Formula, Space group, System, Functional, Remark, Result
ZrCl₄, "P2/c, no. 13", -, r2SCAN+rVV10, without LO-TO splitting, highest phonon wavenumber at q = 0 (without LO–TO splitting) 405 cm^-1
Sr₃LaP₃, "P2₁3, no. 198", 300 K, r2SCAN+rVV10, -, phonon frequency below which 50% of the heat is carried 43 cm^-1; phonon frequency below which 90% of the heat is carried 109 cm^-1
Li₂CaHfF₈, "I-4, no. 82", -, r2SCAN, signs depend on the cell's orientation, piezo constant e14 -0.10 C/m2; piezo constant e15 -0.07 C/m2; piezo constant e31 -0.04 C/m2; piezo constant e36 0.12 C/m2
CoSc₂IrO₈, "Cmmm, no. 65", -, r2SCAN+U, -, avg. on-site spring constant k of Co 221 N/m; avg. on-site spring constant k of Sc 197 N/m; avg. on-site spring constant k of Ir 804 N/m; avg. on-site spring constant k of O 200 N/m
SrBi₂Te₄, "R-3m, no. 166", -, r2SCAN+rVV10, -, 1D u_rms(Sr) at 298 K 0.109 Å; 1D u_rms(Bi) at 298 K 0.119 Å; 1D u_rms(Te) at 298 K 0.109 Å
BAsO₃, "P2₁/c, no. 14", -, r2SCAN+rVV10, -, formation energy -1.90 eV per atom
LaZn₂, "Imma, no. 74", -, r2SCAN, -, Tc (μ* = 0.10) 7.3 K; Tc (μ* = 0.16) 4.9 K
CdZnTeSe, "I2₁2₁2₁, no. 24", -, r2SCAN+rVV10, -, Te a-axis RMS displacement at 298 K 0.116 Å; root mean square displacement (RMSD) of Te along the crystallographic b axis at 298 K 0.116 Å; rms displacement of Te along c at 298 K 0.114 Å; Se a-axis RMS displacement at 298 K 0.113 Å; root mean square displacement (RMSD) of Se along the crystallographic b axis at 298 K 0.113 Å; rms displacement of Se along c at 298 K 0.118 Å